According to r²SCAN+rVV10, the band of the C-H stretch of CH bonded to two C and O (2 modes per cell) at the reacting site after the step O-SiMe3* + [AlMe2(OiPr)]2 → O-Al2Me3(OiPr)2* + SiMe4 (earlier: SiMe3(NMe2) binds at O-H and loses NMe2 as HNMe2) on hydroxylated α-cristobalite SiO2(101) (single silanols, 4.9 OH/nm²) (1.6 nm² cell) (remark: the product may have lower forms) has a mean bond length ⟨r⟩ of the stretching bonds of 1.097 Å and a Cartesian interatomic force constant along the bond of 28.7 eV/Å². At the GGA-PBEsol level, the band of the antisymmetric C-H stretch of CH2 bonded to C and Zn (mixed with the antisymmetric C-H stretch of CH3 bonded to C; one mode per cell) at the reacting site after the step ZnEt2 → ZnEt* + Et* on bare Ru(0001) (1.0 nm² cell) (remark: the product may have lower forms) shows a mean bond length ⟨r⟩ of the stretching bonds of 1.105 Å. At the GGA-PBEsol level, the band of the antisymmetric N-H stretch of hydrogen-bonded NH2 bonded to Si (one mode per cell) at the reacting site before the step N-H* + HfCl4 → N-HfCl3* + HCl on a-Si3N4 surface (4.3 NH2 nm⁻², 4.3 NH nm⁻²) (1.2 nm² cell) (remark: one small patch, and a learned potential made the glass) shows a mean bond length ⟨r⟩ of the stretching bonds of 1.019 Å. According to r²SCAN+rVV10, the band of the Ge-Cl stretch of Cl bonded to Ge (one mode per cell) at the reacting site before the step Cl* + H* → HCl(g) (at two neighbouring top atoms (Ge-Cl and Ge-H)) on otherwise H-covered Si(111) (1.2 nm² cell) has a mean bond length ⟨r⟩ of the stretching bonds of 2.202 Å and a Cartesian interatomic force constant along the bond of 10.9 eV/Å².